Computed values

Within PET-OMat-S (machine-learned potential), L21 MnCo2Ge is found to have a volume of 11.8 Å³ per atom.
Within DFT (r2SCAN), Ta4Cr3 (P6/mmm) is found to have a volume of 15.3 Å³ per atom.